Simulation summary

Calculations on RuCuP [No. 216] with PET-OMat-S (machine-learned potential) yield a shear modulus (Hill average) of 61.66 GPa, a Young's modulus (Hill average) of 167.1 GPa, an elastic constant C11 of 283.6 GPa, an elastic constant C12 of 145.4 GPa, an elastic constant C44 of 57.14 GPa and a Poisson's ratio (Hill average) of 0.355.
With MACE-MPA-0+D3(BJ) (machine-learned potential), we obtain for ZnAl4As4S [R3m] (-1.2% biaxial strain in the (0001) plane) an energy relative to the unstrained cell of 3.182 meV/atom and a mean in-plane stress, positive in tension of -1.935 GPa.